{"formula": "Pbca HfO2(010) on Im-3m Ta(100)", "xc": "r2SCAN+rVV10", "remark": "an idealized interface; this method failed its lab check", "inverse interfacial capacitance density in the static limit [m²/F]": -0.6, "interface contribution to EOT (relaxed ions) [angstrom]": -0.2}
{"formula": "Sb in place of Ge or Si at the interface of SiO2 on Si0.5Ge0.5(001)", "case": "1.62×10¹⁴ per cm²", "xc": "DFT (r2SCAN)", "remark": "a nearly equal site gives another shift; energies inside the oxide are probably several eV too high; an idealized interface; this method failed its lab check", "ΔE (substituting for Si in bulk Si0.5Ge0.5, relative to the main interface site) [eV]": -0.08, "ΔE (substituting for Ge in bulk Si0.5Ge0.5, relative to the main interface site) [eV]": -0.12, "energy change on moving the dopant from the main interface site to the Si site in the sixth atomic layer on the Si0.5Ge0.5 side [eV]": -0.03, "energy difference (Si site in the 3rd atomic plane of Si0.5Ge0.5 minus main interface site) [eV]": 0.07, "energy difference (Ge site in the 3rd atomic plane of Si0.5Ge0.5 minus main interface site) [eV]": 0.00, "energy for Si-site substitution in the second Si0.5Ge0.5 atomic layer with respect to the main interfacial site [eV]": 0.07}
{"formula": "Fm-3m HfN (100) on Pnna GeAsSe (001)", "xc": "r2SCAN+rVV10", "remark": "this method failed a lab check: work of separation", "work of separation (WoS) [J/m^2]": 1.16}
{"formula": "amorphous Sm0.8Zr0.2O1.16N0.29 on 4H-SiC", "xc": "DFT (r2SCAN)", "remark": "a learned potential made the glass", "dielectric film density [g/cm3]": 6.596, "relative permittivity of the insulating film at optical frequencies": 4.564}
{"formula": "Pm-3m NbIr3 (100) on Fm-3m AgBr (100)", "xc": "r2SCAN+rVV10", "remark": "this method failed a lab check: work of separation", "work of separation (WoS) [J/m^2]": 1.81}
{"formula": "crystalline TiAlN2 on amorphous HfSiO4 with 4.5 O/nm² between them", "xc": "DFT (r2SCAN)", "remark": "a learned potential made the glass; this method failed its lab check", "metal gate effective work function [eV]": 5.025}
{"formula": "HfRu on amorphous Al2O3", "xc": "DFT (r2SCAN)", "remark": "a learned potential made the glass; this method failed a lab check: effective work function on HfO₂", "metal gate effective work function [eV]": 3.637}
{"formula": "film of Cmcm Nb2B3 (010) on Cmce KO (010)", "xc": "r2SCAN+rVV10 with HSE06 band edges", "remark": "this method failed a lab check: a barrier's change between two metals on one substrate", "n-type Schottky barrier [eV]": 3.35, "p-type Schottky barrier [eV]": 0.89}